[HSE06@PBE] H4CdZnO4 in P2/m, sheet, 1 layer: theoretical band gap = 3.97 eV
[DFT (PBEsol)] Ag3NbTe2S2 in Cmm2, No. 35: static dielectric constant = 7.2
[DFT (PBE)] InGaAl2N4 in I-4, (100) surface, 11.5 Å film: surface energy = 2.42 J/m2
[DFT (PBE)] rock salt niobium(IV) carbide(001) surface in Fm-3m, No. 225, 13.4 Å slab: mean distance to the nearest neighbour = 2.184 Å, distance between the film's outermost nuclei = 11.31 Å, shortest distance between two atoms = 2.075 Å
[DFT (PBEsol)] Zr3N4 (trizirconium tetranitride) in I-43d, No. 220: density = 5.022 g/cm³, mean distance to the nearest neighbour = 2.063 Å, lattice constant a = 7.583 Å, mean distance from Zr to its 4 nearest neighbours = 2.063 Å; vs observed: Zr3N4 (phase not stated): density = 5.9 g/cm³
[DFT (PBEsol)] Hf3ZrN4 in Pm-3m, No. 221, sulfur atom occupying a nitrogen lattice site (next to 4 Hf and 2 Zr), 1 in every 16 substituted: density of states within about 0.4 eV of the Fermi level = 0.303 states/eV per atom
[DFT (r2SCAN)] Si2N2O in Cmc21: shear modulus (Hill average) = 101.9 GPa, Young's modulus (Hill average) = 244.5 GPa; vs observed: shear modulus = 100 GPa (ceramic, extrapolated to zero porosity, MgO additive, ultrasonic phase comparison), Young's modulus = 230 GPa (ceramic, extrapolated to zero porosity, MgO additive, ultrasonic phase comparison)
[r²SCAN+D3(BJ)] MoSeS in P-3m1, Sb substituting for S (site 2 of 2), 1 in 12: theoretical gap between filled and empty levels = 0.000 eV
[B3LYP] NaBaP(10-10) surface in P-62m, No. 189, 20.4 Å slab: theoretical band gap = 1.43 eV
[DFT (r2SCAN)] FeB, (001) film, about 8 Å thick, with Ni for the outermost Fe (remark: doubtful): work function = 4.99 eV
[DFT (r2SCAN)] FeNiCu(11-20) surface in P3m1, No. 156, 6.2 Å slab: net magnetic moment = 1.22 μB/atom
[DFT (PBEsol)] AuSbTe2(11-20) surface in R3m, No. 160, 6.2 Å slab: work function = 4.73 eV